According to r²SCAN, an H atom (neighbours In at 1.87 Å (which has 5 O), In at 1.92 Å (5 O); nearest O at 2.31 and 2.58 Å) at an O vacancy holding one H (charge 0; as H on metal; the missing O was bonded to 4 In; nearest metals In at 1.9 Å, In at 2.0 Å, In at 2.4 Å, In at 3.8 Å and In at 3.8 Å) in amorphous indium gallium oxide with an atomic In:Ga ratio of 3:1 (remark: not checked against measurements; a learned potential made the glass; it may ionize in a larger cell; this form is never the stable one in HSE06) has a Fermi contact term of the ¹H hyperfine interaction of 27 MHz, a smallest-magnitude principal value of the ¹H hyperfine tensor of 25.9 MHz, a principal ¹H hyperfine coupling constant of intermediate magnitude of 26.3 MHz and a principal hyperfine parameter Aii of ¹H (largest in magnitude) of 28.9 MHz.
According to r²SCAN, an H atom (neighbours Zn at 1.66 Å (which has 4 O), Ga at 1.92 Å (4 O); nearest O at 2.10 and 2.51 Å) with the most spin in its sphere at interstitial H (charge 0; as H on metal; nearest metals Zn at 1.7 Å, Ga at 1.9 Å, In at 2.9 Å, Ga at 3.1 Å and In at 3.1 Å) in amorphous InGaZnO_x (In/Ga/Zn molar ratio 2/2/1) (remark: a learned potential made the glass; the structure isn't a minimum in HSE06; this form is never the stable one in HSE06) has a Fermi contact term of the ¹H hyperfine interaction of 638 MHz, a smallest-magnitude principal value of the ¹H hyperfine tensor of 635 MHz, a principal ¹H hyperfine coupling constant of intermediate magnitude of 638 MHz and a principal hyperfine parameter Aii of ¹H (largest in magnitude) of 643 MHz.
At the LAK on r²SCAN geometries level, an H atom (neighbours Zn at 1.63 Å (which has 3 O), Zn at 1.86 Å (3 O), In at 2.30 Å (5 O); nearest O at 2.76 and 2.89 Å; H at 1.98 Å) at an O vacancy holding two H (charge +1; as two H on metals; the missing O was bonded to 1 In and 3 Zn; nearest metals Zn at 1.9 Å, Zn at 2.1 Å, Zn at 2.2 Å, In at 2.4 Å and Zn at 3.0 Å) in amorphous indium zinc oxide with an atomic In:Zn ratio of 1:3 (remark: a learned potential made the glass; the structure isn't a minimum in HSE06; this form is never the stable one in HSE06) shows a Fermi contact term of the ¹H hyperfine interaction of 194 MHz, a smallest-magnitude principal value of the ¹H hyperfine tensor of 192 MHz, a principal ¹H hyperfine coupling constant of intermediate magnitude of 193 MHz and a principal hyperfine parameter Aii of ¹H (largest in magnitude) of 196 MHz.
At the LAK on r²SCAN geometries level, an H atom (neighbours Ga at 1.57 Å (which has 3 O); nearest O at 2.46 and 2.60 Å) at an O vacancy holding one H (charge 0; as H on metal; the missing O was bonded to 2 In and 1 Ga; nearest metals Ga at 2.1 Å, Ga at 2.3 Å, In at 2.5 Å, In at 2.7 Å and In at 3.4 Å) in amorphous InGaZnO4 (remark: not checked against measurements; a learned potential made the glass; it may ionize in a larger cell; this form is never the stable one in HSE06) shows a Fermi contact term of the ¹H hyperfine interaction of 16.7 MHz, a smallest-magnitude principal value of the ¹H hyperfine tensor of 16.1 MHz, a principal ¹H hyperfine coupling constant of intermediate magnitude of 16.3 MHz and a principal hyperfine parameter Aii of ¹H (largest in magnitude) of 17.8 MHz.
According to r²SCAN, an H atom (neighbours Zn at 1.84 Å (which has 4 O), In at 2.31 Å (5 O); nearest O at 2.17 and 2.40 Å) with the most spin in its sphere at interstitial H (charge 0; as H on metal; nearest metals Zn at 1.8 Å, In at 2.3 Å, In at 2.8 Å, Zn at 3.0 Å and Ga at 3.1 Å) in amorphous InGaZnO_x (In/Ga/Zn molar ratio 3/1/2) (remark: a learned potential made the glass; the structure isn't a minimum in HSE06; this form is never the stable one in HSE06) has a Fermi contact term of the ¹H hyperfine interaction of 1025 MHz, a smallest-magnitude principal value of the ¹H hyperfine tensor of 1021 MHz, a principal ¹H hyperfine coupling constant of intermediate magnitude of 1024 MHz and a principal hyperfine parameter Aii of ¹H (largest in magnitude) of 1029 MHz.
At the HSE06 on r²SCAN geometries level, an H atom (neighbours Ga at 1.55 Å (which has 4 O); nearest O at 2.52 and 2.56 Å) at an O vacancy holding one H (charge 0; as H on metal; the missing O was bonded to 3 Ga; nearest metals Ga at 1.2 Å, Ga at 1.8 Å, Ga at 2.5 Å, Ga at 3.1 Å and Ga at 3.2 Å) in glassy Ga2O3 (remark: not checked against measurements; a learned potential made the glass; this form is never the stable one in HSE06) shows a Fermi contact term of the ¹H hyperfine interaction of 15.1 MHz, a smallest-magnitude principal value of the ¹H hyperfine tensor of 12.7 MHz, a principal ¹H hyperfine coupling constant of intermediate magnitude of 13.9 MHz and a principal hyperfine parameter Aii of ¹H (largest in magnitude) of 18.7 MHz.
At the LAK on r²SCAN geometries level, an H that isn't a hydroxyl's at an O vacancy holding one H (charge 0; with one electron trapped on metals) in amorphous InGaZnO_x (In/Ga/Zn molar ratio 3/2/1) (remark: not checked against measurements; a learned potential made the glass; such forms are almost never the stable ones; most sites may ionize in a larger cell) shows an average isotropic ¹H hyperfine coupling constant over 7 sites of 93 MHz, a lowest ¹H A_iso among 7 sites of 4 MHz, a ¹H isotropic hyperfine parameter (upper end of the range over 7 sites) of 281 MHz and a 1σ dispersion in the isotropic part of the ¹H hyperfine tensor over 7 sites of 91 MHz.
According to HSE06 on r²SCAN geometries, an H atom (nearest O at 0.968 and 2.16 Å; its O has Ga at 2.15 Å (which has 5 O), Ga at 2.17 Å (5 O), In at 2.31 Å (5 O)) at interstitial H (charge 0; as a hydroxyl; nearest metals Ga at 2.4 Å, Ga at 2.6 Å, In at 2.7 Å, In at 2.8 Å and Ga at 2.8 Å) in amorphous indium gallium oxide with an atomic In:Ga ratio of 1:1 (remark: not checked against measurements; a learned potential made the glass; this form is never the stable one in HSE06) has a Fermi contact term of the ¹H hyperfine interaction of -6.3 MHz, a smallest-magnitude principal value of the ¹H hyperfine tensor of 0.7 MHz, a principal ¹H hyperfine coupling constant of intermediate magnitude of -4.1 MHz and a principal hyperfine parameter Aii of ¹H (largest in magnitude) of -15.5 MHz.